Simulation summary

At the r²SCAN with semicore states level, an O atom (bonded to 3 In at 2.06 to 2.15 Å) in amorphous phase of In-Ga-Zn-O with 10:1:1 cation stoichiometry (quenched, defect-free, sample ID 3) (remark: such values missed their lab check; a learned potential made the glass) shows an oxygen-17 quadrupolar coupling C_Q of 4.44 MHz.